{"formula": "tetragonal Na3RhH4", "sg": "#139", "case": "gap: HSE06, wavelength: 589, thickness: 500", "xc": "r²SCAN", "calculated Kane energy at the minimum direct band gap [eV]": 1.00}